Computed values

Q: What does ωB97M-V//ωB97X-D3(BJ) give for NH<sub>2</sub>⁻ loss from TiF(NH<sub>2</sub>)⁻ to form TiF in the gas phase (remark: not checked against measurements)?
A: The dissociation energy at 0 K is 4.03 eV.